delafossite LaCuO2 [No. 166], +1% strain applied along the [11-20] axis | r2SCAN | min. optical phonon freq. at Γ (imag. as negative) 113.8 cm-1
Lu2PdAg [No. 123] | PBEsol | min. optical phonon freq. at Γ (imag. as negative) 69.93 cm-1